DFT results

Ta2NbRu3GeSi2 (#38); HSE06 (remark: doubtful: it includes the strain energy of another functional's geometry); formation enthalpy: -0.70 eV/atom
palladium trifluoride (PdF3) (#150), (10-10) slab, 6.3 Å thick; PBEsol; E_surf: 0.34 J m-2
stannite Cu2CdSnTe4, W_Cd, 1 out of 4; PBEsol; ΔE_sub: 3.30 eV
Pd6ZnSi(100) (#139), 10.1 Å thick; vdW-DF2; E_vac − E_F: 5.24 eV
Ta3IrRh2 (#123); PBEsol; formation enthalpy: -0.52 eV/atom
SrPd3Ag2 (P6/mmm); MACE-MPA-0 (machine-learned potential); V/N: 20.3 Å3/atom
InRhF6 (#12); PET-MAD-S 1.6+D3(BJ) (machine-learned potential); formation enthalpy: -2.25 eV/atom
Au2AgIn2Sn (P-4m2); TM (remark: doubtful); N(E) within ~0.4 eV of E_F: 0.401 states/eV per atom